With r²SCAN, we obtain for NiSnSb2(11-20) [P3m1] (6.1 Å film) a work function φ of 4.60 eV.